- PbGe2Cl6 (space group C2/m): r2SCAN mean first-shell distance ⟨R⟩ for the Cl site 2.346 Å
- C9H4ClN3S2 (space group P21/c, No. 14): HSE06+D3 mean first-shell distance ⟨R⟩ for the Cl site 1.704 Å
- C6HCl2N3O6 (space group C2, No. 5): HSE06+D3 mean first-shell distance ⟨R⟩ for the Cl site 1.685 Å